DFT results

RPBE//r2SCAN+rVV10 run on clean (111) surface of germanium in its 2×2 adatom reconstruction, reaction Si(SiH3)4(g) → Si(SiH3)3* + SiH3* (dissociative adsorption; Si(SiH3)3 goes to the Ge adatom and SiH3 to the Ge rest atom) at an adatom and the nearest rest atom (bare Ge and bare Ge), surface supercell of 1.66 nm² (remark: r2SCAN+rVV10 missed its lab check on barriers) finished: activation barrier (from the adsorbed state) = 0.66 eV, transition-state energy (relative to the separated reactants) = 1.05 eV, reverse barrier = 1.51 eV, overall barrier (largest rise from any state to a later one) = 1.05 eV
rev-vdW-DF2//r2SCAN+rVV10 run on amorphous SiO2 with 4.1 OH per nm², etch step (*O)3Si(OH) + HF(g) + NH3(g) → (*O)2SiF(OH) + *OH + NH3(g) (HF breaking the Si-O back bond, with NH3 as the proton's relay), at a site where one Si atom starts bonded to O at 1.59, O at 1.61, O at 1.64, O at 1.65 Å, 1.45 nm² cell (remark: r2SCAN+rVV10 missed its lab check on barriers; one patch of a glass that a learned potential made; one site of one small amorphous model; the surface is metastable, as it has a lower form) finished: activation barrier (from the adsorbed state) = 0.90 eV, transition-state energy (relative to the separated reactants) = -0.91 eV, reverse barrier (from the adsorbed products) = 1.20 eV, overall barrier (largest rise from any state to a later one, desorption included) = 0.90 eV
rev-vdW-DF2//r2SCAN+rVV10 run on H-Si(100) surface (2×1, 1 H on each dimer atom), etch step (*Si)2(*SiH)SiF + HF(g) + H2O(g) → (*Si)(*SiH)SiF2 + *SiH + H2O(g) (HF breaking the Si-Si back bond, with H2O as the proton's relay; doped with P; P in place of a subsurface Si, two bonds from the site), in-plane cell area of 1.18 nm² (remark: r2SCAN+rVV10 missed its lab check on barriers; a state is metallic, and so sensitive to the k-mesh; for very heavy doping, and the dopant's effect is uncertain by about 0.1 eV) finished: activation barrier (from the adsorbed state) = 1.20 eV, transition-state energy (relative to the separated reactants) = 0.33 eV
rev-vdW-DF2//r2SCAN+rVV10 run on H-terminated InN(0001) apart from the reaction site, reaction OH* + H* → H2O(g) (recombinative desorption) at two neighbouring top atoms (In-OH and In-H), three out of four top-layer atoms carry H, 1.30 nm² simulation cell (remark: r2SCAN+rVV10 missed its lab check on barriers; the surface rearranged as it relaxed) finished: activation barrier = 1.03 eV, overall barrier (largest rise from any state to a later one, desorption included) = 1.03 eV